Computed values

MGGAC run on Ta4Ru2NiAl9 in P4mm, No. 99, -1.5% isotropic strain within the (001) plane finished: density of electronic states g(E) within roughly 0.4 eV on either side of the Fermi level = 0.588 states/eV per atom
HSEsol run on Mo2ReSnS8 in Amm2, No. 38 finished: density of electronic states g(E) within roughly 0.4 eV on either side of the Fermi level = 0.203 states/eV per atom
DFT-HSE06 run on Nb4MoSi3C8 in P3m1, No. 156, -0.8% isotropic strain within the (0001) plane finished: density of electronic states g(E) within roughly 0.4 eV on either side of the Fermi level = 0.334 states/eV per atom
rev-vdW-DF2 run on HfTi2PdNi3P4 in Pm, No. 6 finished: density of electronic states g(E) within roughly 0.4 eV on either side of the Fermi level = 0.387 states/eV per atom
DFT-r2SCAN run on Ni7Ge3Si in P-6m2 finished: density of electronic states g(E) within roughly 0.4 eV on either side of the Fermi level = 0.501 states/eV per atom
DFT-r2SCAN run on FeIr4 in C2/m, No. 12, -2% isotropic strain within the (001) plane finished: density of electronic states g(E) within roughly 0.4 eV on either side of the Fermi level = 0.736 states/eV per atom, largest atomic spin magnetic moment = 3.005 μB
DFT-r2SCAN run on Zr2CrMnCo2 in Cmcm, No. 63, +3% biaxial (100) strain at constant perpendicular cell length (remark: doubtful: it relaxed to a cell whose proportions differ from the given one's by over 8%) finished: density of electronic states g(E) within roughly 0.4 eV on either side of the Fermi level = 0.729 states/eV per atom, spin polarisation in the vicinity of the Fermi level = -2.19 %, largest atomic spin magnetic moment = 3.289 μB, total energy per atom referenced to zero strain = 23.32 meV/atom, average in-plane stress (tensile positive) = 7.800 GPa
DFT-PBEsol run on NbNi3Ge2 in P63/mmc, No. 194 finished: density of electronic states g(E) within roughly 0.4 eV on either side of the Fermi level = 0.649 states/eV per atom
MGGAC run on MgRh4Al3 in I4/mmm, No. 139 finished: density of electronic states g(E) within roughly 0.4 eV on either side of the Fermi level = 0.185 states/eV per atom
DFT-PBEsol run on ZrSi5CGe5 in P3m1, No. 156 finished: density of electronic states g(E) within roughly 0.4 eV on either side of the Fermi level = 0.488 states/eV per atom
DFT-PBEsol run on V4CoNi3Si4 in Pmm2, No. 25, at 6 GPa finished: density of electronic states g(E) within roughly 0.4 eV on either side of the Fermi level = 0.637 states/eV per atom
SOGGA run on C10H12Cl2AgN4O2 in P-1, No. 2, at 6 GPa (remark: doubtful: the average over energy may be far from the value at the Fermi level itself, and can even change the other way) finished: density of electronic states g(E) within roughly 0.4 eV on either side of the Fermi level = 0.086 states/eV per atom
DFT-r2SCAN run on VFe4AlSi2 in R3m, No. 160 finished: density of electronic states g(E) within roughly 0.4 eV on either side of the Fermi level = 0.390 states/eV per atom
HISS run on Zr3TaV8 in R3m, No. 160 finished: density of electronic states g(E) within roughly 0.4 eV on either side of the Fermi level = 1.322 states/eV per atom
DFT-r2SCAN run on MnAu2Al in Pmmm, No. 47 finished: density of electronic states g(E) within roughly 0.4 eV on either side of the Fermi level = 0.349 states/eV per atom, largest atomic spin magnetic moment = 4.078 μB
HISS run on Ru11Si5 in Pm-3m, No. 221 (remark: doubtful: the cell isn't fully relaxed) finished: density of electronic states g(E) within roughly 0.4 eV on either side of the Fermi level = 0.148 states/eV per atom, spin polarisation in the vicinity of the Fermi level = 66.12 %, largest atomic spin magnetic moment = 1.490 μB
mBEEF run on Pb7In3O2 in Cmmm, No. 65 finished: density of electronic states g(E) within roughly 0.4 eV on either side of the Fermi level = 0.399 states/eV per atom
DFT-r2SCAN run on CoIn2 in Fddd, +0.75% uniaxial strain along [001] (remark: doubtful: the average over energy may be far from the value at the Fermi level itself, and can even change the other way) finished: density of electronic states g(E) within roughly 0.4 eV on either side of the Fermi level = 0.864 states/eV per atom
optB88-vdW run on TaW3S4Se4 in Imm2, No. 44, -2.4% isotropic strain within the (010) plane finished: density of electronic states g(E) within roughly 0.4 eV on either side of the Fermi level = 0.325 states/eV per atom
DFT-r2SCAN run on Mn2Cu3Ge in P63/mmc, No. 194 (remark: not the ground state) finished: density of electronic states g(E) within roughly 0.4 eV on either side of the Fermi level = 0.417 states/eV per atom, spin polarisation in the vicinity of the Fermi level = -27.49 %, largest atomic spin magnetic moment = 4.082 μB
DFT-r2SCAN run on V4Ru8Ga3Si in Pmmm, -3% uniaxial strain along [010] finished: density of electronic states g(E) within roughly 0.4 eV on either side of the Fermi level = 0.488 states/eV per atom, total energy per atom referenced to zero strain = 13.17 meV/atom, uniaxial stress (+ tensile, − compressive) = -10.69 GPa
DFT-r2SCAN run on Nb3VO8 in Pmmm, No. 47, under uniaxial strain of -0.8% in the [100] direction finished: density of electronic states g(E) within roughly 0.4 eV on either side of the Fermi level = 0.393 states/eV per atom, spin polarisation in the vicinity of the Fermi level = 44.88 %, largest atomic spin magnetic moment = 1.991 μB, total energy per atom referenced to zero strain = 0.658 meV/atom, uniaxial stress (+ tensile, − compressive) = -1.944 GPa
rev-vdW-DF2 run on Sr4Pd8Bi3Sb in Fmm2 finished: density of electronic states g(E) within roughly 0.4 eV on either side of the Fermi level = 0.484 states/eV per atom
r²SCAN+SOC run on ordered IrRh2Al1.5Ga1.5 in Pmmm, No. 47, uniaxially strained by +2.4% along [100], zero transverse strain (remark: doubtful: the average over energy may be far from the value at the Fermi level itself, and can even change the other way) finished: density of electronic states g(E) within roughly 0.4 eV on either side of the Fermi level = 0.335 states/eV per atom